Calculations on a (10-11) slab of Mn3YB2 [P6/mmm, #191] with r²SCAN yield a surface energy γ of 2.19 J/m^2. Calculations on the Al$_2$MgN$_4$Si(010) surface [Pc] with r²SCAN yield a surface energy γ of 1.94 J/m^2. With r²SCAN, we obtain for the (111) surface of CoMnN$_2$ (cobalt manganese nitride) [I$\bar{4}$2d] a surface energy γ of 1.53 J/m^2. With r²SCAN, we obtain for the (100) surface of Ta5Re2Os8Al5 [P4/mmm] a surface energy γ of 2.91 J/m^2.